Simulation summary

When a Sn atom (bonded to 4 Cl, and to O of the surface) of intact adsorbed SnCl4 on Si(100)-(2×1), with one OH and one H on each dimer, and every OH on the same side of the row (coverage 0.85 per nm²) is calculated with r²SCAN ΔSCF on r²SCAN+rVV10 geometries (remark: not checked against measurements; the surface is metastable, as it has a lower form; at best metastable, as a reacted form is lower), the initial-state component of the Sn 3d5/2 binding energy shift with respect to Sn coordinated by 4 Cl atoms in gaseous SnCl$_4$ is -0.87 eV.